Within r2SCAN, RaSr2PbTe4 [Cmmm] (temperature: 600, doping: 21) is found to have a Fermi surface complexity factor at an electron concentration of 10²¹ cm⁻³ and 600 K of 2.3, a ratio of the maximum n-type power factor along the best axis to the worst-axis power factor at the same carrier concentration and 600 K of 6.2, a Fermi surface complexity factor at a hole concentration of 10²¹ cm⁻³ and 600 K of 2.7 and a ratio of the maximum p-type power factor along the best axis to the worst-axis power factor at the same carrier concentration and 600 K of 1.2.